Computed values

r²SCAN predicts that RbEuO2 (R-3m) has an effective density of valence states at 300 K of 1.2e+20 per cm³, a distance to the next valence band of its spin of 0.00 eV and a distance to the valence top of the other spin of 1.43 eV.